DFT results

Compound  Space group  Case  Method  Remark  Result
CsIrS2  P63/mmc  -  DFT (LDA)  doubtful: it includes the strain energy of another functional's geometry  enthalpy of formation -0.84 eV/atom
KAlGe  P$\bar{6}$m2, No. 187  -  DFT-r2SCAN  doubtful  CBM effective mass 0.32 m_e
Fe$_8$Co$_3$Ni  C2/m, No. 12  -  SevenNet-l3i5 (machine-learned potential)  doubtful: the cell and its end members may not have kept one structure  ΔH$_{mix}$ relative to Fe$_2$Co (I4/mmm) and Fe$_2$Ni (I4/mmm) 7.850 meV atom⁻¹
AlBN2  P3m1  +2.25% shear strain between [11-20] and [1-100]  HSE06+BSE  -  refractive index at 589 nm including excitonic effects 2.283
RhNiP  F$\bar{4}$3m, No. 216  -  WC  -  lowest Γ-point phonon frequency excluding acoustic modes (imaginary reported as negative) 246.6 cm-1
Pd2Si  P4/nmm  -  DFT (LDA)  -  DOS within ~0.4 eV of E$_F$ 0.183 states/eV per atom
K$_2$CdSiS$_4$  I$\bar{4}$2m, No. 121  -  SCAN  -  enthalpy of formation -1.18 eV/atom
In$_2$AlGaS$_4$  C2, No. 5  -  MACE-MPA-0 (machine-learned potential)  -  volume per atom 26.7 Å³/atom